DFT results

adsorbate-free Mo(110), O atom (bonded to 3 Mo of the surface) of the adsorbed product of the step OH* → O* + H* (earlier: OH is adsorbed alone), 0.89 nm⁻² coverage
functional: RPBE ΔSCF on r2SCAN+rVV10 geometries
remark: the product may have lower forms
core-level O 1s binding energy (from the Fermi level, calibrated to one measured line): 530.34 eV

Si(110) covered with adsorbed hydrogen, reaction SiH3CH3(g) + H* → SiH2CH3* + H2(g) (exchange with a surface group; the molecule's Si atom gives one of its own H atoms to the leaving group, and takes the surface's) at a surface Si atom, in-plane supercell area of 1.25 nm²
functional: transition-state theory on HSE06-D3(BJ)//r2SCAN+rVV10 with a ωB97M-V cluster correction
remark: not checked against measurements; a lower path may exist
log10 of the rate of crossing the barrier in s⁻¹ (from the gas at 1 Torr, per free site, 400 °C): -14.2
log10 of the rate of crossing the barrier in s⁻¹ (from the gas at 1 Torr, per free site, 600 °C): -9.9
log10 of the rate of crossing the barrier in s⁻¹ (from the gas at 1 Torr, per free site, 800 °C): -7.2
log10 of the rate of crossing the barrier in s⁻¹ (from the gas at 1 Torr, per free site, 1000 °C): -5.2
log10 of the rate constant of crossing the barrier in s⁻¹ (from the adsorbed state, 400 °C): -6.2
log10 of the rate constant of crossing the barrier in s⁻¹ (from the adsorbed state, 600 °C): -1.7

HF-mediated Si–O bond scission in the SiO₂ model cluster Si(OH)₃-OSi(OH)₃ in water, associative pathway, 3 additional explicit waters, etchant concentration 1 mol/L
functional: r2SCAN-D4/SMD//B3LYP-D4
remark: this method missed its lab check
Gibbs energy of the reactant complex relative to the separated reactants (25 °C): 2.7 kJ/mol
Gibbs energy of the first transition state relative to the separated reactants (Si-F forms, 25 °C): 47.8 kJ/mol
Gibbs energy of the first intermediate relative to the separated reactants (adduct, 25 °C): 24.4 kJ/mol
Gibbs energy of the second transition state relative to the separated reactants (H transfer, 25 °C): 24.5 kJ/mol
Gibbs energy of the second intermediate relative to the separated reactants (adduct, 25 °C): 25.8 kJ/mol
Gibbs energy of the third transition state relative to the separated reactants (Si-O breaks, 25 °C): 34.6 kJ/mol

amorphous Zn₂SiO₄ network, reaction Si-O + H2O → Si-OH + H-O of one molecule with one Si-O bond, on average for 3 bonds taken as representative
functional: r2SCAN on r2SCAN+rVV10 geometries
remark: barely checked against measurements; a learned potential made the glass; probably about 0.2 eV too low, to judge by coupled cluster on molecules; the search is unsure in glasses with a metal; at some sites the attacked bond doesn't fully break; at some sites it includes a lasting rearrangement of the glass
transition-state energy (relative to the free gas and the empty glass): 1.47 eV

SnS-structured monolayer SnSe, nonpolar phase at the polar phase's lattice constants, under +2% biaxial strain
functional: r2SCAN+rVV10
remark: not checked against measurements
energy relative to the polar form: 132.00 meV per 4-atom cell

Si dangling bond (backed by three O) with added H near the interface of nitrided SiO2 on Si(110), z = 6.1 Å into amorphous SiO₂, with z = 0 at interface 1
functional: DFT-r2SCAN
remark: one site in one model; a lower structure may be missing; the same calculation in HSE06 missed its lab check
binding energy (positive if bound) relative to interstitial H 5.3 Å into the amorphous SiO2 (Fermi level at the VBM of Si): 2.74 eV
binding energy (positive if bound) relative to interstitial H 5.3 Å into the amorphous SiO2 (Fermi level at mid-gap of Si): 3.20 eV
binding energy (positive if bound) relative to interstitial H 5.3 Å into the amorphous SiO2 (Fermi level at the CBM of Si): 3.08 eV

zinc-blende BP in F-43m, Y on B's site, in the growth that favours it most, with chemical potentials relative to the elements of -3.71 eV for Y and -0.92 eV for B
functional: r2SCAN with HSE06 band edges
remark: not converged with the cell's size; the defect may not keep this charge in a larger cell; not checked against measurements
formation energy with Fermi level at valence band top (charge -1): 10.82 eV

corundum (aluminum(III) oxide), Hf_{Al} center, charge state q = 0, spin S = 1/2, defect density 1×10²⁰ cm⁻³
functional: r2SCAN + T-matrix and Boltzmann transport
remark: this method missed its lab check; leaves out scattering by the defect's spin or reorientation
mean phonon-defect scattering rate (2 THz): 5.0 ns⁻¹
mean phonon-defect scattering rate (3 THz): 190 ns⁻¹
mean phonon-defect scattering rate (4 THz): 430 ns⁻¹
mean phonon-defect scattering rate (6 THz): 81 ns⁻¹
mean phonon-defect scattering rate (8 THz): 88 ns⁻¹
mean phonon-defect scattering rate (12 THz): 140 ns⁻¹